Computed values

We ran r2SCAN on a dilute N solute in Ti2V3C4 (space group C2/m) and found that its C-site substitutional solution enthalpy of N is -2.58 eV, its C-site substitutional solution enthalpy of N at solute saturation is 0.58 eV and its volume change per N atom substituting for C is -1.1 Å3.